C2HfV2 (#166) / HSE06 hybrid DFT / lowest q = 0 optical phonon frequency ν_opt (minus sign if imaginary) 139.2 1/cm
Au2CuTa (#99) / HSE06 hybrid DFT (remark: doubtful) / average Fermi velocity 5.458 10⁵ m/s
Hf2NZr (#65), +2.4% uniaxial strain along [010], other dimensions held / HSE06 hybrid DFT / lowest q = 0 optical phonon frequency ν_opt (minus sign if imaginary) 98.50 1/cm
GaNY3 (#221), +1.6% uniaxial strain along [001] / DFT (PBEsol) / volume per atom 20.9 Å3/atom
Co2GaGe (#225) / optB88-vdW / magnetic moment per atom 0.30 Bohr magnetons per atom
Al3As5B2 (#160) / HSE06 hybrid DFT / calculated direct gap Eg,dir 1.235 eV
AgSSeY (#166) / r²SCAN+D3(BJ)-ATM (remark: without LO-TO splitting) / ω_max(Γ) 302 1/cm
BaGe6Pt2Sr (#38) / DFT-LDA (remark: doubtful: it includes the strain energy of another functional's geometry) / formation energy referenced to the I4mm phases of BaPtGe3 and SrPtGe3 2.206 meV per atom
FePtF6 (R-3), on the lattice of CuPtF6 / HSE06 hybrid DFT / magnetic moment per atom 0.50 Bohr magnetons per atom
RbCO3 (R-3c) / HISS / lowest q = 0 optical phonon frequency ν_opt (minus sign if imaginary) 40.37 1/cm
Ga5P4Sb (#119) / DFT (PBEsol) / elastic stiffness constant C13 54.12 GPa / elastic stiffness constant C33 119.8 GPa / elastic stiffness constant C44 56.57 GPa / Hill-averaged Poisson ratio 0.247 / Vickers hardness (empirical model) 7.006 GPa / longitudinal sound velocity vl (polycrystalline) 5.502 km s⁻¹
SrSnF6 (Fm-3m) / PET-MAD-S 1.6 (machine-learned potential) (remark: without LO-TO splitting) / ω_max(Γ) 621 1/cm